When a 3-atom Co cluster on α-cristobalite SiO2(101) with 4.9 single silanols per nm² (lowest form found, unreacted with the surface) is calculated with PBEsol (remark: the same calculation in r2SCAN+rVV10 missed its lab check; may include a change of the surface itself; rests on an intact structure that is metastable against reacting with the surface), the per-atom dissociation energy of the supported cluster into isolated adatoms is 1.82 eV, the single-atom removal energy, referenced to an isolated adatom on the surface is 2.56 eV, the excess energy per atom relative to the bulk metal is 3.19 eV and the energy released per atom on forming the adsorbed cluster from free gas-phase atoms (positive if exothermic) is 2.63 eV.
When in-plane diffusion of Nb in the Σ3 (111)/[1-10] symmetric tilt GB of BCC Mo is calculated with PBEsol (remark: the same calculation in r2SCAN missed its lab check), the energy of the segregated solute minus that at its most stable site in bulk Mo is -0.02 eV.